Simulation summary

Y3NiZn3Ge2 (P-62m) by time-dependent r2SCAN => main EELS peak energy (TDDFT) 15.3 eV